Cd3GeAs2S2 in P-4m2 / DFT (r2SCAN) / net moment: 0.0 μB per atom
tetragonal Mn2B in I4/mcm / DFT (r2SCAN) / net moment: 0.0 μB per atom